Calculated properties

Crystal & System & Method & Remark & Result \\
\hline
CH adsorbed on the Si-terminated TaSi2(10-12) surface precovered with 15.7 Si atoms/nm² & in-plane cell area 1.53 nm² & r²SCAN+rVV10//rev-vdW-DF2 & the same calculation in rev-vdW-DF2 missed its lab check on clean surfaces; the surface itself rearranges; the layer rearranges into a higher form than its reference, and a lower one may exist; an adsorbed state may be short-lived; the layer has a lower arrangement that the search missed; the layer is metastable & E_form using CH4 gas and H2 gas as references 0.66 eV; ΔE_ads relative to the clean surface (positive = weaker adsorption) -0.11 eV \\
interstitial F near the interface of amorphous Al2O3 on amorphous InGaZnO4 & 6.3 Å into the amorphous InGaZnO4 from interface 2, bonded to 2 In at charge +1, bonded to 2 In + 1 Zn at charge -1, Fermi level at the VBM of amorphous InGaZnO4, against F2 molecules & HISS & one site in one model; includes a wider rearrangement of the stack; the defect moves or rebonds away from this site; not converged with the cell's size; its depth differs with its charge; not checked against measurements & E_f (q = -1) 0.22 eV \\
interstitial O near the interface of SiO2 on the polar faces of 4H-SiC & 2.2 Å into the 4H-SiC from interface 2, the C face, (000-1), of 4H-SiC against SiO2, bonded to 3 Si at charge +2, bonded to 1 C + 2 Si at charge -2, Fermi level at the VBM of 4H-SiC, against O2 molecules & HSE06 & one site in one model; involves a charge that breaks a bond of the interface's own; not checked against measurements & E_f (q = -1) 2.74 eV; E_f (q = -2) 5.70 eV \\
interstitial H near the interface of amorphous SiO2 on monolayer MoS2 & 0.4 Å into the monolayer MoS2 from interface 1, bonded to 1 O at charge +1, bonded to 1 S at charge -1, Fermi level at the VBM of monolayer MoS2, against H2 molecules & HISS & one site in one model; not checked against measurements & E_f (q = 0) 1.46 eV; E_f (q = -1) 3.34 eV \\
V_O near an interface of Al2O3/SiO2/Si(001) & 0.0 Å into the amorphous SiO2 from interface 4, the lower (001) face of Si against SiO2, at a site bonded to 2 Si, Fermi level at the VBM of Si, against O2 molecules & HSE06 & one site in one model; not checked against measurements & E_f (q = 0) 4.51 eV \\
H_i close to the Si(111)–Si3N4 boundary & d = 5.4 Å from interface 1 into the a-Si3N4, q = +1: bonded to 1 N, q = -1: bonded to 1 Si, Fermi level at the valence-band maximum of Si, relative to H2 molecules & HISS & one site in one model; its depth differs with its charge; not checked against measurements & E_f (q = -1) 2.23 eV \\
Me-amd adsorbed on Ru(10-15) precovered with 17.7 Si per nm² & 1.35 nm² cell, Me-amd: N,N'-dimethylacetamidinate & optB88-vdW//rev-vdW-DF2 & the same calculation in rev-vdW-DF2 missed its lab check on clean surfaces; the surface itself rearranges; the layer rearranges into a lower form than its reference; the layer is metastable & energy of formation from CH4(g), NH3(g) and H2(g) 2.22 eV; ΔE_ads relative to the clean surface (positive = weaker adsorption) 0.40 eV \\
C2 adsorbed on Ru/Si-terminated CsCl-type RuSi(110) precovered with 14.4 Si per nm² & in-plane cell area 0.97 nm² & RPBE//rev-vdW-DF2 & the same calculation in rev-vdW-DF2 missed its lab check on clean surfaces & E_form using CH4 gas and H2 gas as references 4.74 eV; ΔE_ads relative to the clean surface (positive = weaker adsorption) -0.19 eV \\
O_i near the SiO2/Si-strained Si0.75Ge0.25(001) interface & 1.2 Å into the Si0.75Ge0.25 from interface 2, bonded to 2 Si at charge 0, Fermi level at the VBM of Si0.75Ge0.25, against O2 molecules & r2SCAN & one site in one model; not checked against measurements & E_f (q = 0) -3.75 eV \\
N vacancy near the interface of pseudomorphic Al0.5Ga0.5N on GaN(0001) & 4.1 Å into the Al0.5Ga0.5N from interface 2, the N face, (000-1), of GaN against Al0.5Ga0.5N, at a site bonded to 2 Al + 2 Ga, Fermi level at the VBM of GaN, against N2 molecules & HSE06 & one site in one model; not checked against measurements & E_f (q = +3) 1.20 eV; E_f (q = +2) 1.62 eV; E_f (q = +1) 1.95 eV; E_f (q = 0) 5.06 eV; E_f (q = -1) 8.44 eV \\
interstitial H in amorphous In2O3 (in cells of 150 atoms) & averaged over sites, Fermi level at E_C, chemical potential from ½H2 & HSE06 (relaxed in HSE06) & a learned potential made the glass; not checked against measurements & E_f (q = +1) -1.32 eV; E_f (q = -1, hydride only at q = -1) 1.75 eV \\
O interstitial near the interface of SiO2 on Si(001) at +1.5% biaxial strain & 5.1 Å into the amorphous SiO2 from interface 2, bonded to 1 O + 1 Si at charge 0, bonded to 2 Si at charge -2, Fermi level at the VBM of Si, against O2 molecules & r2SCAN & one site in one model; not converged with the cell's size; its depth differs with its charge; not checked against measurements & E_f (q = -2) 1.48 eV \\
H_i point defect near the interface of a-HfO2 on a-In3GaZn2O8 & 5.6 Å from interface 2 on the a-HfO2 side, q = +1: 1 Hf + 1 O neighbours, q = -1: 2 Hf neighbours, E_F = E_VBM(a-In3GaZn2O8), H2 molecule as reference & HISS & one site in one model; its depth differs with its charge; not checked against measurements & E_f (q = -1) 4.34 eV \\
one F atom replacing one O atom in amorphous In-Ga-Zn oxide (In:Ga:Zn atomic ratio 1:2:1) & O site originally coordinated by two Ga (1.95, 1.98 Å), Zn (2.03 Å) and In (2.16 Å), E_F at the CBM, referenced to ½F2 and ½O2 & HSE06 & a learned potential made the glass; not checked against measurements; one site in one model & E_f (q = +1) -0.97 eV \\
H_i close to the Si(001)–HfO2 boundary & 0.8 Å into the amorphous HfO2 from interface 2, the lower (001) face of Si against HfO2, bonded to 1 O at charge +1, bonded to 2 Hf at charge -1, Fermi level at the VBM of Si, against H2 molecules & HSE06 & one site in one model; not checked against measurements & E_f (q = +1) -0.68 eV \\
fluorine interstitial defect in a-In-Ga-O, In/Ga = 1/2 & site where it relaxes to a fluoride ion in the -1 charge state, d(F–Ga) = 1.98 Å, d(F–In) = 2.17, 2.29 Å, E_F = E_C, μ_F = ½E(F2) & HISS & a learned potential made the glass; not checked against measurements; one site in one model; includes a lasting rearrangement of the glass & E_f (q = -1) -3.58 eV \\
Ga at the Al site near the GaN(0001) interface with Al2O3 on top & 4.8 Å into the amorphous Al2O3 from interface 1, the Ga face, (0001), of GaN against Al2O3, at a site bonded to 4 O, Fermi level at the VBM of GaN, against α-Ga and fcc Al & HSE06 & one site in one model; a hybrid's energy for a metal is a doubtful reference; not checked against measurements & E_f (q = 0) 2.73 eV; E_f (q = -1) 6.63 eV; E_f (q = -2) 9.59 eV \\
OH adsorbed on Ni-terminated δ-Ni2Si(100) (axes b < a < c) precovered with 13.4 Si per nm² & in-plane cell area 1.05 nm² & optB88-vdW//rev-vdW-DF2 & the same calculation in rev-vdW-DF2 missed its lab check on clean surfaces; the surface itself rearranges & E_form using H2O gas and H2 gas as references -1.51 eV; ΔE_ads relative to the clean surface (positive = weaker adsorption) -0.81 eV \\
CCC on the Al-terminated (110) surface of D0₂₃ ZrAl3 & - & RPBE//rev-vdW-DF2 & the same calculation in rev-vdW-DF2 missed its lab check & E_form using CH4 gas and H2 gas as references 5.12 eV \\
HCO adsorbed on Mo(321) precovered with 9.0 CO per nm² & 1.11 nm² cell & r²SCAN+rVV10//rev-vdW-DF2 & the same calculation in rev-vdW-DF2 missed its lab check on clean surfaces; the layer rearranges into a higher form than its reference, and a lower one may exist; the layer has a lower arrangement that the search missed; the search may have missed a lower arrangement of the layer & energy of formation from CH4(g), H2O(g) and H2(g) 0.86 eV; ΔE_ads relative to the clean surface (positive = weaker adsorption) 0.64 eV \\
CH3CHCH adsorbed on Si-terminated CoSi2(111) precovered with 16.1 Si per nm² & 1.12 nm² cell & r²SCAN+rVV10//rev-vdW-DF2 & the same calculation in rev-vdW-DF2 missed its lab check on clean surfaces & E_form using CH4 gas and H2 gas as references 2.53 eV; ΔE_ads relative to the clean surface (positive = weaker adsorption) 0.23 eV \\
O_As defect near the interface between Al2O3 and As-terminated In0.5Ga0.5As(001) & 7.3 Å into the In0.5Ga0.5As from interface 1, the upper As-terminated (001) face of In0.5Ga0.5As against Al2O3, at a site bonded to 2 Ga + 2 In, Fermi level at the VBM of In0.5Ga0.5As, against O2 molecules and grey As & r2SCAN & one site in one model; not checked against measurements & E_f (q = +1) -0.93 eV; E_f (q = 0) -0.37 eV; E_f (q = -1) -0.17 eV \\